DFT results

According to LDA, Ca2Co2AgAuGe4 in C222, no. 21 (remark: not the ground state; doubtful: it includes the strain energy of another functional's geometry) has an energy of mixing from CaCoAuGe2 and CaCoAgGe2 in the I-4m2 structure of -0.984 meV/atom.